When ordered Cd<sub>0.5</sub>Zn<sub>0.5</sub>O [Cm] (P1 order with 54% unlike pairs) is calculated with DFT (LDA), the calculated band gap is 0.00 eV.
When Ta<sub>2</sub>NbCo<sub>2</sub> [P4/mbm] is calculated with DFT-PBE, the largest on-site spin moment is 0.000 Bohr magnetons.
We ran MACE-MPA-0 (machine-learned potential) on Ti<sub>2</sub>NbTa<sub>2</sub>C<sub>5</sub> [R3m] and found that its volume is 10.8 Å³ per atom.
We ran SevenNet-0+D3(BJ) (machine-learned potential) on CuZrTeO<sub>6</sub> [P4<sub>2</sub>nm] (remark: without LO-TO splitting) and found that its highest Γ-point phonon frequency is 734 cm^-1.
When SnGe4Si7 [Cm] (+0.75% uniaxial strain along [010]) is calculated with mBJ (remark: doubtful), the effective mass of electrons is 0.31 m0.
When BiSb [P6<sub>3</sub>/mmc] is calculated with DFT-PBE, the volume is 33.2 Å³ per atom.
We ran HSE06@PBE on a sheet of WS2 (+0.8% uniaxial strain in its plane, at right angles to a shortest lattice vector) and found that its calculated E<sub>g</sub> (direct) is 2.287 eV.
When GdFe<sub>2</sub>Ge<sub>2</sub> [I4/mmm] is calculated with DFT-r2SCAN (remark: doubtful), the magnetic moment per atom is 2.35 μ_B/atom.